First-principles data

formula  symmetry  system  theory  D(E) averaged from about 0.4 eV below to about 0.4 eV above E<sub>F</sub> [states/eV per atom]
Zr<sub>3</sub>CN<sub>2</sub>  P-6m2  zirconium-site molybdenum (site 2 of 4), dopant: Mo, 5.56%  DFT-r2SCAN  0.248
Pt<sub>7</sub>Cu  Fm-3m  platinum-site titanium (next to 2 Cu and 10 Pt), substituted fraction x = 1/28  DFT-PBEsol  1.007
InAu<sub>2</sub>Bi  Pm  neutral indium vacancy, 24 atoms/cell  HISS  0.347
Sc<sub>3</sub>InO  R-3m  oxygen-site nitrogen, substituted fraction x = 1/7  DFT-r2SCAN  0.645